| Crystal | Symmetry | Case | Functional | Remark | Result | expt. |
|---|---|---|---|---|---|---|
| (001)-oriented Ag2S surface | P212121 | 10.6 Å film | r²SCAN | - | electron affinity 5.1 eV | Ag2S (P21/c): electron affinity = 3.66 eV |
| V2WNbO8 | Cm | Cl-on-O substitution (site 4 of 8), 1 in 24 | LDA | doubtful: it includes the strain energy of another functional's geometry | substitution energy 4.1 eV | - |
| Cu4Pt3 | C2/m | - | r²SCAN | - | shortest distance between two atoms 2.548 Å | - |
| Mo3TaSe6Te2 | Cm | neutral Te-on-Mo antisite (site 1 of 3), 24-atom cell | r²SCAN | doubtful: the average over energy may be far from the value at the Fermi level itself, and can even change the other way | density of states within about 0.4 eV of the Fermi level 0.221 states/eV per atom | - |
| W6PCl17 | Imm2 | neutral interstitial Cl, 24-atom cell, from the pure elements | SevenNet-l3i5 (machine-learned potential) | doubtful: it includes the strain energy of another functional's geometry | defect formation energy 0.9 eV | - |
| Bi3In4Sb | P-43m | - | r²SCAN | - | density 6.647 g/cm³; mean distance to the nearest neighbour 2.885 Å; lattice constant a 6.707 Å; mean distance from Sb to its 4 nearest neighbours 2.864 Å; mean distance from Bi to its 4 nearest neighbours 2.918 Å | - |
| Zn3Cd4S6Se | R3m | neutral Cd vacancy (site 1 of 4), 42-atom cell, from the pure elements | PBEsol | - | defect formation energy 3.7 eV | - |
| W2Ba3O9 | R-3c | Sc-on-Ba substitution, 1 in 6 | PBEsol | - | net spin moment of the cell 1 μB; largest spin moment on one atom 0.132 μB | - |
| Al8ZnNi6 | R-3 | neutral Ni-on-Al antisite (6-fold site), 60-atom cell, from the pure elements | HSE06 | doubtful: it includes the strain energy of another functional's geometry | defect formation energy 2.1 eV | - |
| (010)-oriented Al4GaIr surface | I41/amd | 8.4 Å film | r²SCAN | - | calculated band gap 0.0 eV | - |
| (100)-oriented CuAgCs2Br6 surface | I4/mmm | 14.8 Å film | PBEsol | - | surface energy 0.2 J/m² | - |
| InAlPSb | P3m1 | - | PET-OMat-S (machine-learned potential) | - | energy of formation -0.2 eV per atom | - |
| post-titanite CaGe2O5 | - | Mn-on-Ca substitution, 1 in 4 | PBEsol | - | net spin moment of the cell 5 μB; largest spin moment on one atom 4.358 μB | - |
| CaO | P63/mmc | (0001) surface, 9.5 Å film | HSE06 | - | calculated band gap 4.3 eV | bulk CaO (Fm-3m): band gap = 6.9 eV (direct, optical) |
| (100)-oriented MnBaAs2O8 surface | C2/m | 12.1 Å film | HISS | not the ground state | net moment 0.1 μB per atom | - |
| Al3Zn4La2Si | C222 | Mg-on-Zn substitution (site 2 of 3), 1 in 12 | r²SCAN | - | lattice constant a 6.102 Å; lattice constant b 6.136 Å; lattice constant c 10.62 Å; mean distance from the doped site to its 4 nearest neighbours 2.684 Å; change in volume per atom 1.553 % | - |
| Mg3Ag4Al | R-3m | neutral Ag vacancy (next to 6 Ag, 1 Al and 7 Mg), 32-atom cell, from the pure elements | optPBE-vdW | doubtful: it includes the strain energy of another functional's geometry | defect formation energy 0.6 eV | - |
| Ag2Cu3Al8 | Cmmm | - | r²SCAN | - | calculated band gap 0.0 eV | - |
| CaCu2GaGe | Imm2 | (010) surface, 12.2 Å film | PBEsol | - | density of states within about 0.2 eV of the Fermi level 0.489 states/eV per atom | - |
| (10-10)-oriented GaCuU surface | P63/mmc | 4.0 Å film | PBEsol | - | mean distance to the nearest neighbour 2.619 Å; distance between the film's outermost nuclei 2.643 Å; shortest distance between two atoms 2.543 Å | - |
| (100)-oriented BiBa4I5 surface | Immm | 5.2 Å film | MACE-MPA-0 (machine-learned potential) | - | surface energy 0.2 J/m² | - |
| (10-11)-oriented Zn2Pt3 surface | R-3m | 9.7 Å film | r²SCAN+SOC | - | calculated band gap 0.0 eV | - |
| Al3Ga3P4Sb2 | Cm | Ge-on-Al substitution (site 1 of 3), 1 in 9 | r²SCAN | - | lattice constant a 13.32 Å; lattice constant b 4.040 Å; lattice constant c 11.38 Å; mean distance from the doped site to its 4 nearest neighbours 2.512 Å; change in volume per atom 0.397 % | - |
| Co3U | C2/m | Ni-on-Co substitution (site 1 of 3), 1 in 27 | r²SCAN | - | lattice constant a 8.204 Å; lattice constant b 4.737 Å; lattice constant c 8.397 Å; mean distance from the doped site to its 6 nearest neighbours 2.431 Å; change in volume per atom 0.153 % | - |
| Al3NiSr3Ge2 | P31m | neutral Ge vacancy, 27-atom cell, from the pure elements | rev-vdW-DF2 | - | defect formation energy 0.8 eV | - |
| CuNi5Ge2 | Pbam | Bi-on-Ge substitution, 1 in 8 | PBEsol | - | density of states within about 0.4 eV of the Fermi level 0.549 states/eV per atom | - |
| Al4Zr2C5 | R-3m | In substituting for Al (site 2 of 2), 8.33% In | r²SCAN | - | lattice constant a 3.356 Å; lattice constant c 41.42 Å; mean distance from the doped site to its 4 nearest neighbours 2.242 Å; change in volume per atom 1.945 % | - |
| V3CaO8 | C2/m | - | r²SCAN | - | shortest distance between two atoms 1.637 Å | - |
| Pd3Fe | I4/mmm | Ni-on-Fe substitution, 1 in 8 | r²SCAN | - | density of states within about 0.4 eV of the Fermi level 0.746 states/eV per atom; spin polarisation near the Fermi level -40.95 %; net spin moment of the cell 31.02 μB; largest spin moment on one atom 3.549 μB | - |
| In8PAs6Sb | Fmm2 | neutral In vacancy (next to 3 As and 1 Sb), 32-atom cell | r²SCAN | - | mean outward shift of the defect site's first shell of neighbours -0.375 Å; largest shift of a host atom 0.598 Å | - |
| anti-ReO3 Cu3N | - | Cl-on-N substitution, 1 in 8 | HSEsol | - | calculated widest gap near the Fermi level 0.869 eV; calculated gap between filled and empty levels 0.869 eV | undoped Cu3N (anti-ReO3, Pm-3m): optical gap = 1.92 eV (UV-vis absorption) |
| (11-20)-oriented BiSnSc4N2 surface | P-6m2 | 8.3 Å film | PBEsol | - | surface energy 1.4 J/m² | - |